First-principles data

With r2SCAN ΔSCF on r2SCAN+rVV10 geometries, we obtain for an O atom (in C4FeO4; bonded to C; O-C 1.15 Å; one of 2 alike) of the adsorbed product of the step Fe(CO)5 → Fe(CO)4* + CO on α-cristobalite SiO2 (101) with silanol number α_OH = 4.9 nm⁻² (single silanols) (adsorption density 0.61 nm⁻²) (remark: not checked against measurements; the product may have lower forms; less sure, as electrons probably drifted into a level that the hole pulls down) a core-level O 1s binding-energy shift (relative to O bonded to C in gaseous Fe(CO)5, a mean over 5 such atoms) of -1.53 eV and a final-state (screening) part of the O 1s shift (relative to O bonded to C in gaseous Fe(CO)5, a mean over 5 such atoms) of -0.64 eV.
With r2SCAN ΔSCF on HSE06 geometries, we obtain for an O atom (bonded to 3 Si at 1.75 to 1.89 Å; 1.8 Å from the defect's centre; 1.4 Å into the amorphous SiO2 from the interface) at a Si dangling bond (backed by three O) (charge +1; 1.0 Å into the amorphous SiO2 from the interface) in a stack of SiO2 on Si(111) (model 2) (remark: atoms' shifts narrowly missed their lab check; one small model of the interface) a core-level O 1s binding-energy shift (relative to the mean line inside the amorphous SiO2 without the defect) of 1.64 eV.